First-principles data

Task: estimate the r²SCAN result for USeS (Pnma, no. 62).
Answer: net magnetic moment 0.7 μB/atom
Measurements on it find a saturation moment per atom of 0.333 μB (PbCl2 type).

Task: estimate the r²SCAN result for Sr4MgAg (P2_1/m, no. 11).
Answer: net magnetic moment 0.0 μB/atom

Task: estimate the r2SCAN+rVV10 result for Rb3Ce3USe8 (R-3m, no. 166).
Answer: net magnetic moment 0.3 μB/atom

Q: What does r2SCAN+U+rVV10 give for Fe(O2)F2 (P-1, no. 2)?
A: The net magnetic moment is 0.0 μB/atom.